MoAl5 (space group C2/c), Si substituting for Mo, 1 in 6 / PBEsol / density of states within about 0.4 eV of the Fermi level 0.352 states/eV per atom
OsRu2Pd4 (space group C2/m) / HSE06 / density of states within about 0.4 eV of the Fermi level 0.804 states/eV per atom / energy of mixing from Os3Pd4 and Ru3Pd4 in the C2/m structure -8.969 meV/atom
NbMo2Si6 (space group C222), Hf substituting for Mo, 1 in 8 / r²SCAN (remark: doubtful: the average over energy may be far from the value at the Fermi level itself, and can even change the other way) / density of states within about 0.4 eV of the Fermi level 0.273 states/eV per atom
Hf3Zr3FeBi2 (space group P31m), Ti-for-Zr substitution, site fraction 1/9 / r²SCAN / density of states within about 0.4 eV of the Fermi level 0.757 states/eV per atom
dititanium carbide (space group I4_1/amd), B-for-C substitution, site fraction 1/8 / HSE06 / density of states within about 0.4 eV of the Fermi level 0.376 states/eV per atom
tungsten digermanide (space group I4/mmm), Re-for-W substitution, site fraction 1/9 / optB88-vdW / density of states within about 0.4 eV of the Fermi level 0.258 states/eV per atom
silicon carbide (space group Cm), B-for-C substitution (site 3 of 7), dopant: B, 14.3% / GFN1-xTB (tight binding) / density of states within about 0.4 eV of the Fermi level 0.222 states/eV per atom
Ti3Bi (space group C2) / MVS / density of states within about 0.4 eV of the Fermi level 0.908 states/eV per atom
TiCuAl2 (space group P1), neutral Al vacancy (next to 9 Al and 3 Cu), supercell of 36 atoms / rev-vdW-DF2 / density of states within about 0.4 eV of the Fermi level 0.696 states/eV per atom
Sr6AgIn (space group C2/m), neutral In self-interstitial, supercell of 32 atoms / r²SCAN / density of states within about 0.4 eV of the Fermi level 0.881 states/eV per atom
NiAl5 (space group I4/mcm), Sn substituting for Al (10-fold site), 1 in 40 / r2SCAN+SOC / density of states within about 0.4 eV of the Fermi level 0.268 states/eV per atom
CrIr3 (space group Pm-3m) / r²SCAN / density of states within about 0.4 eV of the Fermi level 0.679 states/eV per atom / spin polarisation near the Fermi level 33.22 % / largest spin moment on one atom 2.384 μB
Y3NiAl3Ge2 (space group P31m), neutral Y vacancy, supercell of 27 atoms / MS-B86bl / density of states within about 0.4 eV of the Fermi level 0.401 states/eV per atom
Hf5Te4 (space group I4/m) / optPBE-vdW / density of states within about 0.4 eV of the Fermi level 0.601 states/eV per atom
Sc2CuGa2 (space group P4/mbm), neutral Sc vacancy, supercell of 30 atoms / PBEsol / density of states within about 0.4 eV of the Fermi level 0.721 states/eV per atom
NbW3S8 (space group Pm) / LDA / density of states within about 0.4 eV of the Fermi level 0.290 states/eV per atom